Formula; Space group; System; Functional; Result
Ba3La4S9 (barium lanthanum sulfide); #146; -; r2SCAN; computed E_g (direct) 2.818 eV
Ti8Fe2ZnCd; I4/mmm; +1.5% uniaxial strain along [001]; PBEsol; softest optical mode frequency at q = 0 (negative if unstable) 102.7 cm⁻¹